Computed values

HSE run on Al4CuPt3Ca2 (P-4m2, no. 115), neutral vacant Al site (VAl) (site 1 of 3), 30 atoms per supercell finished: density of states within about 0.4 eV of the Fermi energy = 0.377 states/eV per atom
GGA-PBEsol run on BiTlNa2I6 (R3, no. 146), neutral vacant Na site (VNa) (site 1 of 2), 30 atoms per supercell (remark: doubtful: the moment doesn't fit the electron count, so bands are partly filled on this k-mesh) finished: cell spin magnetic moment = 0.556 μB, maximum local spin moment = 0.100 μB
HSE run on SnZnNb4C2 (P-6m2, no. 187) finished: calculated electronic band gap = 0.0 eV
r2SCAN+D3(BJ) run on β-GaS (P63/mmc), Hf substituting for Ga, 1 in 16 finished: cell spin magnetic moment = 1 μB, maximum local spin moment = 0.260 μB
GGA-PBEsol run on RhW (Pmma, no. 51) finished: density of states within about 0.2 eV of the Fermi energy = 0.703 states/eV per atom, mean carrier speed at the Fermi energy = 5.363 10⁵ m/s
HSE run on lutetium(III) fluoride (Pm-3m, no. 221), neutral vacant Lu site (VLu), 32 atoms per supercell finished: calculated maximum gap around the Fermi energy = 4.524 eV, calculated HOMO-LUMO energy gap ΔEHL = 3.912 eV, cell spin magnetic moment = 3 μB, maximum local spin moment = 0.486 μB
r²SCAN run on Ru3BiO6 (R3, no. 146), neutral vacant O site (VO) (4-fold site), 30-atom supercell, referenced to the pure elements finished: energy of formation = 2.6 eV
r2SCAN+rVV10 run on CuIrMg2O6 (R3, no. 146), Ni substituting for Cu (NiCu), 1 out of 4 finished: spin polarization near EF = 21.06 %, cell spin magnetic moment = 0.711 μB, maximum local spin moment = 1.287 μB